Simulation summary

Ba3Cl2O5Tm2 [I4/mmm, no. 139], Br replacing Cl (BrCl), 1 in 4 / HISS (remark: doubtful) / theoretical widest band gap in the vicinity of the Fermi level 5.727 eV
calcium bismuth antimonide (Ca8BiSb5) [I-4, no. 82], neutral Ca self-interstitial (Ca(i)), 28-atom cell, from the pure elements / PET-MAD-S 1.6 (machine-learned potential) / E_form 0.14 eV
lanthanum bismuth sulfide (La3Bi2S) [P-3m1, no. 164], (11-20) face, 6.7 Å film / HSE06 (remark: doubtful: it includes the strain energy of another functional's geometry) / surface energy σ 0.89 J/m2
TiHf2C2N [P3m1] / PBEsol / N(E) within ~0.4 eV of EF 0.220 states/eV per atom